Computed values

formula	space group	functional	formation energy [eV per atom]
InAl$_2$P$_2$As	P3m1, trigonal	PBEsol	-0.40